Calculated properties

Within PBEsol on HSE06 geometries, the Zr-Sc pair (Zr_Hf–Sc_Hf) in polar orthorhombic hafnium(IV) oxide in #29 (charge 0, spin 1/2, about C1 symmetry) (remark: the electron may be partly the host's own) is found to have a net spin on all the Hf atoms of -0.03 electrons, a net spin on all the O atoms of 1.04 electrons, a net spin on all the Sc atoms of -0.01 electrons and a net spin on all the Zr atoms of 0.00 electrons.
Within DD-PBE0 on HSE06 geometries, Sc on Hf's site in HfZrO4 in Pc (polar orthorhombic phase, Hf and Zr in alternate (001) planes, charge 0, spin 1/2, about C1 symmetry) (remark: a lower, rearranged state exists) is found to have a net spin on all the Hf atoms of -0.01 electrons, a net spin on all the O atoms of 1.04 electrons, a net spin on all the Sc atoms of -0.01 electrons and a net spin on all the Zr atoms of -0.02 electrons.